First-principles data

Formula & Space group & System & Method & Remark & Computed bandgap [eV] & measured \\
\hline
ordered Ir₂Ge₀.₅Si₀.₅ & #187 & at 2.5 gigapascals & DFT (LDA) & - & 0.00 & - \\
O₈SiZr₃ & #38 & in the Zr₃TiO₈ lattice & hybrid DFT (HSE06) & - & 4.77 & - \\
KLiHI & P4mm & -1.5% biaxial strain in the (100) plane & GW (G0W0@PBE) & - & 5.71 & - \\
HfMg₄O₈Zr & #12 & in the Mg₄HfTiO₈ lattice & rVV10 & - & 3.94 & - \\
wurtzite GaAs & P63mc & - & GW (G0W0@PBE) & - & 0.58 & GaAs (sphalerite, F-43m): band gap = 1.42 eV (298 K) \\
NO₂SrTa & #26 & - & DFT (PBEsol) & doubtful & 1.12 & NO2SrTa (perovskite, I4/mcm): optical gap = 2.1 eV (powder, 298 K, diffuse reflectance onset) \\
ordered Sn₀.₅Ge₀.₅O₂ & #65 & +1.5% axial strain along [100] at fixed cross-section & WC & - & 0.35 & - \\
CdLi₂SiTe₄ & #82 & - & hybrid DFT (HSE06) & - & 2.41 & - \\
rock-salt SnTe & #225 & +2.4% axial strain along [110] at fixed cross-section & DFT (LDA) & - & 0.00 & unstrained SnTe (Fm-3m): band gap = 0.18 eV \\
GaO₄V & #65 & - & DFT (LDA) & - & 0.37 & - \\
Al₂Ga₃InN₆ & #146 & -3% equibiaxial strain in (0001) & HSE06@PBE & - & 3.48 & - \\
ZrNCl & - & sheet & DFT (PBEsol) & - & 1.79 & - \\